Calculated properties

Task: estimate the B3LYP-D4/C-PCM result for the second transition state in the aqueous cleavage of the Ti-O bond of Ti(OH)3-OTi(OH)3 (a cluster model of TiO2) by HO2⁻ (keeping its O-O bond) (3 further explicit waters, etchant at 1 mol/L, a path on which the metal first binds the new group; at this point: H transfer).
Answer: abs(ν_imag) 622 cm⁻¹

Task: estimate the r2SCAN with HSE06 band edges result for C on Al's site in α-AlF3 in R-3c (remark: a charge may not be stable; an unsure finite-size correction; the host's gap may be too narrow; this method missed its lab check).
Answer: transition level (-3/-4) above E_v 10.23 eV and transition level (-3/-4) below E_c 0.28 eV